Computed values

formula	space group	case	theory	result
barium thorate	Pnma	-	DFT-r2SCAN	formation enthalpy -3.63 eV per atom
NaY2S3	P63/mmc	-	DFT-r2SCAN	volume per atom 22.3 A^3/atom
(0001) Ca2Pt3Ga surface	R-3m	sites: 2	RPA, on RPBE's structures	ΔE_ads of CO at the RPA level -1.24 eV
Sr3LaAl8	Pmma	-	DFT-r2SCAN	volume per atom 24.8 A^3/atom
MnAu3Pb2Sn2	P-3m1	-	DFT-r2SCAN	maximum local magnetic moment 4.06 μ_B; magnetization 0.25 T; absolute spin polarisation at the Fermi level 3 %; energy advantage of parallel spin alignment over the best alternative arrangement 40 meV per magnetic atom
(11-20) Ba3Pd2 surface	R-3	-	DFT-r2SCAN	electron work function 2.30 eV
(100) ScAg3Hg2 surface	P21/m	-	DFT-r2SCAN	surface energy σ 0.88 J m⁻²
BeGeP2	Pna21	-	DFT-HSE06	net magnetic moment μ 0.00 Bohr magnetons per atom